Formula; Symmetry; System; Method; Remark; Workfunction [eV]
(100)-oriented inverse trirutile WV2O6 surface; -; 9.3 Å film; SOGGA; -; 5.16
(0001)-oriented Cs2TaBr6 surface; No. 164; 12.5 Å film; r2SCAN+SOC; -; 3.50
(100)-oriented MnCoZn2 surface; No. 139; 3.6 Å film; LDA; -; 3.81
ZnInSn; F-43m; (110) surface, 18.6 Å film; r2SCAN+rVV10; -; 4.23
(110)-oriented rock-salt dysprosium monosulfide surface; -; 3.9 Å film; PBEsol; not the ground state; 2.55
NbSn3S8; No. 12; two-dimensional structure, 1 layer; optB88-vdW; doubtful; 6.19
LaSb; P4/mmm; (110) surface, 11.7 Å film; r2SCAN+rVV10; doubtful; 3.49
(110)-oriented TaPd5Al4 surface; No. 123; 6.3 Å film; PBEsol; -; 4.72
Ir6CoGa5; Immm; (001) surface, 6.4 Å film; r2SCAN; doubtful; 5.05
UMn4P2; P42/mnm; (100) surface, 10.4 Å film; HSE06; doubtful; 4.66
(010)-oriented Ba3LaO4 surface; No. 12; 7.5 Å film; r2SCAN; -; 2.82
(11-20)-oriented IrRh2Pt surface; No. 166; 6.8 Å film; HSE06; -; 4.78
(10-10)-oriented EuCdSn surface; No. 186; 4.2 Å film; PBEsol; -; 3.83
(110)-oriented ZrPd2Ag surface; No. 123; 4.8 Å film; r2SCAN; doubtful; 4.18
(101)-oriented V4W3 surface; No. 139; 9.1 Å film; optB88-vdW; -; 3.54
(110)-oriented PdNiZnIn surface; No. 216; 8.7 Å film; LDA; -; 4.73
(010)-oriented Mg2Y3Au3In surface; No. 38; 13.0 Å film; r2SCAN; -; 3.46
Ag3Al; -; thin film exposing the (11-20) face, about 9 Å thick; vdW-DF3-opt2; doubtful; 4.58
(10-10)-oriented Sn3Sb2Se6 surface; No. 162; 12.1 Å film; HSE12s; doubtful: this k-mesh is coarse for a metal; 4.59
(11-20)-oriented Ti4GaC2Se surface; No. 187; 7.8 Å film; HSE06; -; 3.38
(11-20)-oriented Pt2Zn4AlSi surface; No. 187; 8.4 Å film; EV93; -; 4.12
(001)-oriented V2Mo5 surface; No. 12; 20.4 Å film; BEEF-vdW; -; 3.94
(100)-oriented Zr2Sn surface; No. 129; 8.1 Å film; PBEsol; -; 3.82
SbSeCl; -; I dopant on a Se site (ISe) in a sheet, 1 in 10; LDA; -; 4.95